| Crystal | Symmetry | Case | Method | Result |
|---|---|---|---|---|
| Ge$_{8}$O$_{47}$TeTi$_{16}$ | P1 | - | HSE06 | computed VBM–CBM gap 3.76 eV |
| Ba3Sr3Be2O8 | P-6 | - | an optimally tuned hybrid (PBE-based, with a spin-orbit correction) | min. direct gap minus E$_{g}$ (optimally tuned hybrid DFT) 0.09 eV |
| BrP$_{7}$Sr$_{2}$ | P2$_{1}$3 | H$_\text{i}$ center | r²SCAN, against HSE06's band edges | E$_{C}$ − E$_{D}$ 1.16 eV; depth of the defect's deepest level from the nearer band edge 1.16 eV; acceptor ionisation energy (E$_{A}$ − E$_{V}$) 1.68 eV |
| Ti2CoAl3 | Pmm2 | - | r2SCAN | formation energy from the elements -0.48 eV per atom |
| CuI$_{2}$O$_{2}$Sr$_{2}$ | I4/mmm | - | r²SCAN+U+rVV10 | barrier height for layer gliding 4.86 meV Å⁻²; energy barrier for interlayer sliding at the more resistant gap if two exist 4.86 meV Å⁻² |
| MnCo6Ni6B | R-3 | - | r2SCAN | formation energy from the elements 0.00 eV per atom |
| Au$_{2}$Ba$_{6}$HfO$_{10}$Sc$_{2}$ | I4/mmm | - | r2SCAN | ρ 6.79 g/cm³; cohesive energy 5.84 eV per atom |
| B$_{6}$Fe$_{3}$Li$_{2}$Ni$_{18}$ | R-3m | - | r2SCAN | formation energy from the elements -0.21 eV per atom |